Simulation summary

DD-PBE0 on HSE06 geometries gives Fe incorporated on the Zr sublattice in monoclinic zirconia (charge +1, spin 5/2, about C1 symmetry, nucleus: Zr with 7 O at 2.04 to 2.29 Å, 3.15 Å from the atom with the most spin) (remark: not checked against measurements) a CQ(⁹¹Zr) of -22.5 MHz. r2SCAN on HSE06 geometries predicts that F incorporated on the O sublattice neighboring a H interstitial in ordered Hf0.5Zr0.5O2 (Pc) (polar orthorhombic phase, Hf and Zr in alternate (001) planes, charge +1, spin 1/2, on the O site with 1 Hf and 2 Zr at a mean 2.11 Å, about C1 symmetry, nucleus: Zr with 7 O at 2.07 to 2.21 Å, 3.34 Å from the atom with the most spin) (remark: not checked against measurements; this charge is never the stable one) has a CQ(⁹¹Zr) of 14.7 MHz.